Calculated properties

With r2SCAN+rVV10, we obtain for Ba2SrCaSe4 (P2/m) a hull distance of 31 meV per atom, a cohesive energy of 4.77 eV per atom and a density of 4.67 g/cc.
With r2SCAN, we obtain for orthorhombic Ti14TaNb (Amm2, #38) a first-neighbor distance r(Ti–Ti) of 2.63 Å, a nearest-neighbour bond length d(Ti–Nb) of 2.66 Å and a nearest-neighbour bond length d(Ti–Ta) of 2.83 Å.